DFT results

Si2 Sn1 [P-3m1], (11-20) surface plane, 8.3 Å thick hydrogen-passivated film; LDA; electron affinity (EA) 3.7 eV
LaTaO4 [Cmc21]; PBE (remark: doubtful: it includes the strain energy of another functional's geometry); heat of formation -3.3 eV/atom
As1 Cu1 P1 Y1 [P4/nmm], (1 0 0) surface plane, 5.7-Å-thick slab; r2SCAN (remark: doubtful: it includes the strain energy of another functional's geometry); surface energy per unit area 1.4 J/m^2
Ta2NbC3 [P-6m2], B substituting for C (next to 2 Nb and 3 Ta), 1 in 18; r2SCAN; lattice parameter a 3.719 Å; unit cell dimension c 13.21 Å; average distance from the dopant site to its 5 nearest neighbors 2.202 Å; per-atom volume change ΔV/V_0 0.510 %
N3 Ti2 Zr1 [Immm], (0 0 1) surface plane, 9.3-Å-thick slab; MACE-MPA-0 (machine-learned potential); surface energy per unit area 2.7 J/m^2
ordered AlP0.8As0.2 [R3m], (11-20) surface plane, 7.8-Å-thick slab; PET-OMAD-S+D3(BJ) (machine-learned potential); surface energy per unit area 1.2 J/m^2
S8 Ti5 [C2/m], N incorporated on the S sublattice (site 2 of 3), 1/16 substitution; GFN1-xTB (tight binding) (remark: doubtful: it relaxed to a cell whose proportions differ from the given one's by over 8%); DOS near E_F (about ±0.4 eV) 1.380 states/eV per atom
ordered CdSe0.1S0.1Te0.8 [Pm]; Stillinger-Weber (force field); transverse acoustic velocity v_T in polycrystalline form 1.947 km s⁻¹; Debye temperature from elastic constants 203.1 K